Simulation summary

The (11-20) surface of rhombohedral CdInPSe (R3m, no. 160) (10.5 Å thick film) was studied in HSE06, where its average distance from each atom to its closest neighbor equals 2.548 Å, its extent of the slab's atomic coordinates along the surface normal equals 8.903 Å and its minimum nearest-neighbour distance equals 2.480 Å.
Hg_Al in tetragonal Pt2CuAl (P4/mmm, no. 123) (1 in every 8 substituted) was studied in r2SCAN, where its length of lattice vector a equals 3.984 Å, its c-axis length equals 3.526 Å, its average distance from the dopant site to its 12 nearest neighbors equals 2.781 Å and its ΔV_atom/V_atom equals 1.770 %.
Within r2SCAN, Pd_Zn⁰ in tetragonal NbPd5Zn (P4/mmm, no. 123) (28-atom host supercell, chemical potentials taken from the elemental phases) is found to have a formation energy of 2.2 eV.
rhombohedral FrRb2Au3Bi2 (R-3m, no. 166) was studied in PBEsol, where its calculated widest gap in the density of states around E_F equals 0.828 eV and its calculated E_LUMO − E_HOMO equals 0.828 eV.
Within r²SCAN+SOC, the (001) surface of tetragonal La4YSe5 (I4/m, no. 87) (6.0 Å thick film) (remark: doubtful: it includes the strain energy of another functional's geometry) is found to have a specific surface energy of 0.5 J/m².
Within r2SCAN, Nb_Zr (site 1 of 2) in monoclinic BaSr3Zr4O12 (Pm, no. 6) (1 in every 8 substituted) is found to have a ΔE_sub of 3.0 eV.
Within HSE06, the (11-20) surface of WC-type HfS (P-6m2) (6.7 Å film) is found to have a work function Φ of 3.4 eV.
Within HSE06, Cd2Zn3STe4 (R3m) is found to have a ΔH_f of -0.6 eV per atom.
A film, in (10-11) orientation, of yttrium disilicide (YSi2) (approximately 8 Å thick, with Sn on the outermost Si sites) was studied in rev-vdW-DF2, where its work function Φ equals 4.2 eV.
Within DD-PBE0, Fe_Cr (site 2 of 2) in monoclinic RbCrCl3 (C2/c, no. 15) (1 in every 8 substituted) (remark: not the ground state) is found to have a calculated widest gap in the density of states around E_F of 4.828 eV, a calculated E_LUMO − E_HOMO of 4.828 eV, a net μ_spin per cell of 32 Bohr magnetons and a maximum site-projected spin moment of 3.695 Bohr magnetons.
Within HSE06, the (110) surface of MgTiZn2 (Fm-3m) (11.1 Å film) (remark: doubtful: it includes the strain energy of another functional's geometry) is found to have a specific surface energy of 1.2 J/m².
Within r2SCAN, the (010) surface of orthorhombic RuIrCo4 (Amm2, no. 38) (7.8 Å thick film) is found to have a density of states within about 0.2 eV of the Fermi energy of 0.945 states/eV per atom, a spin polarization near the Fermi level of -25.12 % and a maximum site-projected spin moment of 2.071 Bohr magnetons.